crystal; system; theory; remark; reaction threshold energy from thermochemistry at 0 K [eV]
ionizing electron–C3F3 collision in the gas phase that yields the CF2C cation, a neutral CF fragment and 2 free electrons; parent molecule: trifluoropropargyl radical; PBE0-D3(BJ)//ωB97X-D3(BJ); not checked against measurements; 16.41
the gas-phase dissociative ionization e⁻ + IrCp(CO) → Ir(CO) + Cp⁺ + 2 e⁻; -; PBE0-D3(BJ)//ωB97X-D3(BJ); "not checked against measurements; a ground state's spin is unsure"; 11.45
gas-phase dissociative ionization e⁻ + SiHEt3 → SiHEt2 + C2H5⁺ + 2 e⁻; -; B2GP-PLYP-D3(BJ)//ωB97X-D3(BJ); not checked against measurements; 11.71
the gas-phase dissociative ionization e⁻ + GaHMe2 → GaHMe⁺ + CH3 + 2 e⁻; -; PBE0-D3(BJ)//ωB97X-D3(BJ); not checked against measurements; 9.57
gas-phase dissociative electron attachment e⁻ + BuPO3H2 → CH3CHCH2CH2P(O)(OH)2 + H⁻; parent molecule: butylphosphonic acid; B2GP-PLYP-D3(BJ)//ωB97X-D3(BJ); not checked against measurements; 3.59
formation of the MoF2(NH2)⁺/F⁻ ion pair in electron collisions with free MoF3(NH2) molecules; -; B2GP-PLYP-D3(BJ)//ωB97X-D3(BJ); not checked against measurements; 9.62
the gas-phase dissociative electron attachment e⁻ + RuO2Br → RuOBr⁻ + O; -; B2GP-PLYP-D3(BJ)//ωB97X-D3(BJ); not checked against measurements; 3.04
gas-phase dissociative ionization e⁻ + CuCp → Cu + Cp⁺ + 2 e⁻; -; r2SCAN-D4//ωB97X-D3(BJ); not checked against measurements; 10.41